gaseous AsMe2(OtBu)⁻, doublet, anion of: (tert-butoxy)dimethylarsine by ωB97X-D3(BJ) (remark: the ion is at best metastable) → Hirshfeld charge of the arsenic atom -0.04 e, stockholder (Hirshfeld) charge on each methyl ligand -0.16 e, OtBu Hirshfeld charge -0.64 e, unpaired spin population on arsenic from Hirshfeld analysis 0.68, Hirshfeld spin population on each methyl ligand 0.05, spin population on t-BuO (Hirshfeld) 0.21